First-principles data

PBEsol run on IrAg2Ni (Pmm2), at 12 GPa finished: electronic density of states near the Fermi level (within about 0.2 eV) = 0.905 states/eV per atom
PBE run on MoAs2 (C2/m), keeping the NbAs2 lattice finished: electronic density of states near the Fermi level (within about 0.2 eV) = 0.458 states/eV per atom